DFT results

SrZrAs2 [#166], neutral missing Sr atom, 28-atom cell, from the pure elements by LDA (remark: doubtful: it includes the strain energy of another functional's geometry) => formation energy E_f 4.49 eV
ordered In0.6Ga0.4As0.6Sb0.4 [#8], neutral In-on-Sb antisite (next to 3 Ga and 1 In), 30-atom cell, from the pure elements by SevenNet-l3i5 (machine-learned potential) => formation energy E_f 0.78 eV
YSc2N3 [#12], neutral missing Sc atom (site 1 of 3), 24-atom cell, from the pure elements by GGA-PBE => formation energy E_f 9.83 eV
ordered Si0.5Ge0.25Sn0.25 [#115], neutral Sn self-interstitial, under +2% of biaxial strain in the (001) plane, 32-atom cell, from the pure elements by LDA (remark: doubtful: it includes the strain energy of another functional's geometry) => formation energy E_f 2.82 eV
ordered W0.5Mo0.5Te2 [#187], neutral Mo-on-Te antisite (next to 3 Mo), 24-atom cell, from the pure elements by r²SCAN (remark: doubtful: it includes the strain energy of another functional's geometry) => formation energy E_f 4.33 eV
Ta2NbC3 [#187], neutral missing Nb atom, 36-atom cell, from the pure elements by GGA-PBEsol => formation energy E_f 4.60 eV
Al2CTe [#160], neutral missing C atom, 28-atom cell, from the pure elements by vdW-DF (remark: doubtful: it includes the strain energy of another functional's geometry) => formation energy E_f 1.35 eV
rutile GeO2 [#136], neutral missing Ge atom, 24-atom cell, O-rich by GGA-PBE => formation energy E_f 6.22 eV
ordered Sn0.75Ge0.25O2 [#65], neutral Ge-on-Sn antisite (site 1 of 2), 48-atom cell, from the pure elements by MACE-MPA-0 (machine-learned potential) => formation energy E_f 0.52 eV
Li2ZrN2 [#164], neutral missing Zr atom, 45-atom cell, from the pure elements by r²SCAN (remark: doubtful: it includes the strain energy of another functional's geometry) => formation energy E_f 11.83 eV
NbMoS2Se2 [#187], neutral Nb-on-Mo antisite, 24-atom cell, from the pure elements by LDA (remark: doubtful: it includes the strain energy of another functional's geometry) => formation energy E_f -0.52 eV
KCaCO3F [#187], neutral missing Ca atom, 28-atom cell, from the pure elements by r²SCAN+rVV10 (remark: doubtful: it includes the strain energy of another functional's geometry) => formation energy E_f 11.17 eV
corundum-type In2O3 [R-3c], neutral O vacancy, 30-atom cell, O-rich by LDA (remark: doubtful: it includes the strain energy of another functional's geometry) => formation energy E_f 4.29 eV
TlBiSeTe [#160], neutral missing Bi atom, 28-atom cell, from the pure elements by GGA-PBEsol (remark: doubtful: it includes the strain energy of another functional's geometry) => formation energy E_f 2.20 eV
ordered Hf0.2Ti0.8N [#12], neutral missing Ti atom (site 1 of 2), 30-atom cell, from the pure elements by GGA-PBE => formation energy E_f 2.62 eV
ScCu2N2I [#187], neutral missing Cu atom, 24-atom cell, from the pure elements by LDA (remark: doubtful: it includes the strain energy of another functional's geometry) => formation energy E_f 1.20 eV